Crystal & System & Method & Remark & Isotropic hyperfine parameter A$_{iso}$ of ¹⁴N [MHz] & ¹⁴N dipolar HFCC A$_{dip}$ (A∥ = A$_{iso}$ + 2A_dip) [MHz] \\
\hline
w-aluminum nitride & defect pair of Ge substituting for Al and O substituting for N ($\mathrm{Ge_{Al}}$–$\mathrm{O_{N}}$), charge +1, spin 1/2, about Cs symmetry, nucleus: N with 1 Ge at 1.90 Å and 3 Al at 1.90 to 1.93 Å, 1.9 Å from the atom with the most spin & r2SCAN on HSE06 geometries & this charge is never the stable one; in a test radical the isotropic part was over 25% off the all-electron value & 33.0 & 5.67 \\